gold bromide (AuBr) (#141) by PBE+D3 => CBM effective mass 0.80 m0
ordered GeS0.5Te0.5 (#8), +2% biaxial strain parallel to (001), zero out-of-plane strain by GLLB-SC => CBM effective mass 0.26 m0
Br2MoO2 (#9), +3% shear deformation between [001] and [010] by LDA => CBM effective mass 0.59 m0
titanium tungsten oxide (TiWO5) (#107) by PBE (remark: doubtful) => CBM effective mass 0.37 m0
ordered Sn0.5Si0.5O2 (#4), uniaxial strain ε = +3% along [010] by PBE => CBM effective mass 0.60 m0
NiN6H12O4 (C2/m) by rev-vdW-DF2 (remark: doubtful) => CBM effective mass 4.84 m0
BBe2F2O3Rb (#155), uniaxial strain ε = -2% along [0001] by mBJ => CBM effective mass 0.65 m0
Ge3Si3N8 (P-6), +1.5% biaxial strain in the (0001) plane, other dimensions held by PBE => CBM effective mass 0.34 m0
Cd3MgS2Se2 (P3m1) by SCAN => CBM effective mass 0.16 m0
GeO8Ti2Zr (#3), uniaxial [010] strain of +3%, laterally clamped by PBEsol => CBM effective mass 1.08 m0
Na3SbSeS3 (R3m), -2.25% biaxial strain in the (0001) plane, other dimensions held by PBE => CBM effective mass 0.79 m0
CdPbO2 (P4mm), at 1.5 GPa by PBE (remark: doubtful) => CBM effective mass 0.63 m0
barium strontium zirconium oxide (Ba2SrZr3O9) (#25) by r²SCAN => CBM effective mass 0.53 m0
HfO4Si (#65) by SCAN => CBM effective mass 0.54 m0
ordered ZrS1.5Se0.5 (#156) by PBE+D3(BJ) => CBM effective mass 0.54 m0
InAl2N3 (Cmc21), +1% biaxial strain in the (001) plane by PBE => CBM effective mass 0.24 m0
lead bismuth tantalum oxide (Pb2BiTaO6) (#25) by vdW-DF-cx => CBM effective mass 0.52 m0
elpasolite AgCl6Cs2In by r²SCAN => CBM effective mass 0.30 m0
pyrochlore Ge2Lu2O7 (#227) by PBE => CBM effective mass 0.31 m0
OsSSb (#14), uniaxial strain ε = +1.5% along [100] by PBEsol => CBM effective mass 0.76 m0
thallium aluminum hydride (TlAlH4) (#140), +3% biaxial strain parallel to (001) by GLLB-SC => CBM effective mass 0.32 m0
ordered In0.6Ga0.2Al0.2P (#44), +1.8% shear deformation between [100] and [010] by AM05 => CBM effective mass 0.12 m0
B2GaN2P (#8) by GLLB-SC => CBM effective mass 0.75 m0
rock-salt PbSe (#225), +2% biaxial strain parallel to (111), zero out-of-plane strain by PBE => CBM effective mass 0.14 m0; vs expt.: unstrained PbSe (Fm-3m): electron mass = 0.07 m_e (300 K)